First-principles data

With r2SCAN+rVV10, we obtain for the reaction Si2Cl6(g) → Si2Cl5* + Cl* (dissociative adsorption) at two bonded surface atoms (bare Si and bare Si) on otherwise H-passivated Si(110) surface (in-plane supercell area of 1.25 nm²) a Si-Si distance at the transition state (a bond that the reaction forms) of 3.32 Å, a saddle-point distance R(Cl···Si) of the bond formed in the reaction of 2.40 Å and a TS bond length of the scissile Si-Cl bond of 2.20 Å.